Calculations on Au5Cu [P-62m] with r2SCAN yield a cell length a of 4.957 angstrom and a cell length c of 4.710 angstrom.